Q: What does HSE06+D3 give for a 2D sheet of 12H-cadmium diiodide (P-3m1) (3 layers)?
A: The mean distance to the nearest neighbour is 3.002 Å, the height between the outermost atoms is 17.52 Å and the mean spacing of the layers is 7.048 Å.

Q: What does DFT (PBEsol) give for a (110) surface slab of PtGe2 (platinum digermanide) (about 11 Å thick, with Pd for the outermost Pt)?
A: The mean distance to the nearest neighbour is 2.549 Å, the height between the outermost atoms is 8.577 Å and the distance from a replaced site to the nearest atom of the rest of the film is 2.480 Å.

Task: estimate the r2SCAN meta-GGA result for the (101) surface of Nb4ZnSi (P4/mcc) (3.9 Å film).
Answer: mean distance to the nearest neighbour 2.549 Å, distance between the film's outermost nuclei 2.894 Å and shortest distance between two atoms 2.468 Å

Q: What does HSE06 hybrid DFT give for the (001) surface of LaSbO4 (I41/a) (5.8 Å film)?
A: The mean distance to the nearest neighbour is 1.972 Å, the distance between the film's outermost nuclei is 4.761 Å and the shortest distance between two atoms is 1.875 Å.

Task: estimate the r2SCAN meta-GGA result for a (110) slab of rock-salt lead monotelluride (11.4 Å film).
Answer: mean distance to the nearest neighbour 3.151 Å, distance between the film's outermost nuclei 9.204 Å and shortest distance between two atoms 3.094 Å

Task: estimate the r2SCAN meta-GGA result for the (100) surface of GeSiC (I-4m2) (8.3 Å film).
Answer: mean distance to the nearest neighbour 1.975 Å, distance between the film's outermost nuclei 8.124 Å and shortest distance between two atoms 1.823 Å

Q: What does DFT (PBEsol) give for a (010) surface slab of NiCuMg2Ge2 (about 12 Å thick ({001} on the underlying tetragonal axes), with Cd for the outermost Mg)?
A: The mean distance to the nearest neighbour is 2.539 Å, the height between the outermost atoms is 10.08 Å and the distance from a replaced site to the nearest atom of the rest of the film is 2.782 Å.

Q: What does DFT (PBEsol) give for a (11-20) surface slab of RbTeF6 (about 8 Å thick (on the ordered crystal's own axes), with Br for the outermost F)?
A: The mean distance to the nearest neighbour is 2.278 Å, the height between the outermost atoms is 7.810 Å and the distance from a replaced site to the nearest atom of the rest of the film is 2.771 Å.